Q: What does MACE-MPA-0 (machine-learned potential) give for Sn$_{4}$S$_{2}$SeTe [No. 12] (remark: without LO-TO splitting)?
A: The highest phonon wavenumber at q = 0 (without LO–TO splitting) is 163 cm-1.

Q: What does PBE give for KHAs$_{2}$O$_{6}$ [No. 14]?
A: The calculated E$_{g}$^dir is 2.725 eV.

Task: estimate the GW (G0W0@PBE) result for GeSi2 [Imm2] (+1.6% biaxial strain in the (001) plane, other dimensions held).
Answer: calculated E$_{g}$^dir 1.547 eV

Q: What does PBE give for SrCuNiAs2 [I-4m2] (+3% uniaxial strain along [100])?
A: The N(E$_{F}$) is 0.335 states/eV per atom.